First-principles data

| crystal | case | theory | remark | thermochemical threshold energy at 0 K [eV] |
|---|---|---|---|---|
| gas-phase dissociative electron attachment e⁻ + C5F12 → n-C4F9⁻ + CF3 | parent molecule: perfluoropentane | ωB97M-V//ωB97X-D3(BJ) | not checked against measurements | 1.79 |
| the gas-phase ion-pair formation e⁻ + SnClI2 → SnI2⁺ (rearranged) + Cl⁻ + e⁻ | - | CCSD(T)//ωB97X-D3(BJ) | not checked against measurements | 7.28 |
| the gas-phase dissociative electron attachment e⁻ + PhPO3H2 → Ph⁻ + PO(OH)2 | parent molecule: phenylphosphonic acid | B2GP-PLYP-D3(BJ)//ωB97X-D3(BJ) | not checked against measurements | 3.31 |
| AlH₂⁺ + SiH₃O + 2e⁻ channel in electron ionization of gas-phase AlH₂(OSiH₃) | - | ωB97M-V//ωB97X-D3(BJ) | not checked against measurements | 12.81 |
| gas-phase dissociative electron attachment e⁻ + Me-amd → CH3NCNCH3⁻ + CH3 | parent molecule: the neutral radical of the N,N'-dimethylacetamidinato ligand | CCSD(T)//ωB97X-D3(BJ) | not checked against measurements | 1.64 |
| gas-phase dissociative electron attachment e⁻ + IrCp → Ir + Cp⁻ | - | r²SCAN-D4//ωB97X-D3(BJ) | not checked against measurements; includes a large, rough spin-orbit shift | 1.35 |
| gas-phase dissociative ionization e⁻ + nBuOH → CH3CH2CH2CH2O⁺ (rearranged) + H + 2 e⁻ | parent molecule: 1-butanol | PBE0-D3(BJ)//ωB97X-D3(BJ) | - | 10.30 |
| gas-phase dissociative electron attachment e⁻ + Ru(allyl)Br(CO) → Ru(allyl)Br⁻ + CO | - | B2GP-PLYP-D3(BJ)//ωB97X-D3(BJ) | not checked against measurements | 0.49 |
| the gas-phase ion-pair formation e⁻ + SnOI2 → SnOI⁺ (rearranged) + I⁻ + e⁻ | - | ωB97M-V//ωB97X-D3(BJ) | not checked against measurements | 6.29 |
| gas-phase negative ion formation via e⁻ + SnHCl → SnH + Cl⁻ | - | r²SCAN-D4//ωB97X-D3(BJ) | not checked against measurements | 0.31 |
| electron-impact ion-pair formation from gas-phase SnF(OH)₃ giving Sn(OH)₃⁺ and F⁻ | - | r²SCAN-D4//ωB97X-D3(BJ) | not checked against measurements | 9.57 |
| RuF₃⁺ + O + 2e⁻ channel in electron ionization of gaseous RuOF₃ | - | PBE0-D3(BJ)//ωB97X-D3(BJ) | not checked against measurements; a ground state's spin is unsure | 14.43 |